First-principles data

compound	space group	method	averaged LO-phonon energy ELO [meV]
Sm3(BO3)S3	P-1	DFT-r2SCAN	43
Ba2YInTe5	Cmc21	r2SCAN+rVV10 and r2SCAN	17
Rb2PaF7	C2/c	DFT-r2SCAN	36
Zn2GeO4	P4122	DFT-r2SCAN	73